Hf2Ti2Cr3N7 in R3m, No. 160
functional: PBEsol+DMFT
max. long-lived d moment (PM state): 1.924 μ_B
max. instantaneous d moment: 2.450 μ_B

Zr6NO in R-3, No. 148
functional: PBEsol
formation energy: -1.26 eV per atom

HfZrTaO6 in I4mm, No. 107
functional: PBEsol
cell volume per atom: 10.5 Å³ per atom

In2Al3P2Sb3 in R3m, No. 160
functional: r2SCANh
calculated lowest direct band-gap energy E_dir: 0.613 eV

Mg3GaN3 in P63/mmc, No. 194
functional: r2SCANh
calculated lowest direct band-gap energy E_dir: 1.063 eV

Hf2W in C2/m, No. 12
functional: PET-OMat-S (machine-learned potential)
remark: without LO-TO splitting
maximum zone-center phonon frequency (no LO-TO splitting): 164 cm^-1

YCr2AlO6 in R3, No. 146, R3 chemical order, 62% hetero-pairs
functional: TM
remark: not the ground state
highest spin moment of any atom: 2.830 μ_B

Fe5In in P-3m1
functional: PET-OMat-S (machine-learned potential)
remark: without LO-TO splitting
maximum zone-center phonon frequency (no LO-TO splitting): 280 cm^-1